DFT results

| Formula | Case | Method | Remark | Bond cleavage energy at 0 K [eV] |
|---|---|---|---|---|
| gas-phase dissociation Zn(dmae) → Zn + dmae | dmae: 2-dimethylaminoethoxo | r²SCAN-D4//ωB97X-D3(BJ) | not checked against measurements | 1.59 |
| gas-phase dissociation InH2(hmds) → InH(hmds) + H | hmds: bis(trimethylsilyl)amido | ωB97M-V//ωB97X-D3(BJ) | not checked against measurements | 2.99 |
| Mo(CF3)F5 → MoF5 + CF3 (gas phase) | - | B2GP-PLYP-D3(BJ)//ωB97X-D3(BJ) | not checked against measurements | 0.91 |
| splitting of a free IrO3 molecule into neutral IrO2 and O fragments | - | ωB97M-V//ωB97X-D3(BJ) | not checked against measurements | 4.10 |
| splitting of a free AuCl2 molecule into neutral AuCl and Cl fragments | - | B2GP-PLYP-D3(BJ)//ωB97X-D3(BJ) | not checked against measurements | 2.45 |
| gas-phase dissociation ZrCp(NMe2)3 → Zr(NMe2)3 + Cp | - | PBE0-D3(BJ)//ωB97X-D3(BJ) | not checked against measurements | 4.01 |
| the gas-phase dissociation Si(OMe)3 → Si(OMe)2 + OCH3 | - | PBE0-D3(BJ)//ωB97X-D3(BJ) | not checked against measurements | 2.76 |
| Ru(CO)4(NH3) → Ru(CO)4 + NH3 (gas phase) | - | ωB97M-V//ωB97X-D3(BJ) | not checked against measurements | 0.89 |
| the gas-phase dissociation Sn(iPr)(NMe2)3 → Sn(iPr)(NMe2)2 + NMe2 | - | B2GP-PLYP-D3(BJ)//ωB97X-D3(BJ) | not checked against measurements | 2.53 |
| splitting of a free MoHCl molecule into neutral MoH and Cl fragments | - | CCSD(T)//ωB97X-D3(BJ) | not checked against measurements | 3.85 |
| gas-phase dissociation Co(NH2)(chd) → Co(NH2) + chd | chd: 1,3-cyclohexadiene | r²SCAN-D4//ωB97X-D3(BJ) | not checked against measurements; a ground state's spin is unsure | 2.27 |
| the gas-phase dissociation SiCpMe2 → SiCpMe + CH3 | - | r²SCAN-D4//ωB97X-D3(BJ) | not checked against measurements | 2.15 |